First-principles data

Crystal  Symmetry  Case  Theory  Result
SrInGe  Pnma  +2% uniaxial strain along [100]  revPBE  N(E) within ~0.4 eV of EF 0.346 states/eV per atom
tetragonal InGaN2  P-4m2  +0.5% biaxial strain parallel to (001)  GFN1-xTB (tight binding)  min. optical phonon freq. at Γ (imag. as negative) 103.2 cm⁻¹
orthorhombic NbMoO5  Amm2  +2% biaxial strain parallel to (010), zero out-of-plane strain  GGA-PBEsol  N(E) within ~0.2 eV of EF 0.278 states/eV per atom; electron spin polarization in an energy window around EF 17.45 %; average in-plane normal stress (+ tensile, − compressive) 8.798 GPa
wurtzite GaAs  P63mc  -1.5% uniaxial strain along [11-20]  bond-order (force field)  energy difference ΔE with respect to the unstrained lattice 1.743 meV per atom; axial stress under uniaxial loading (tensile positive) -1.633 GPa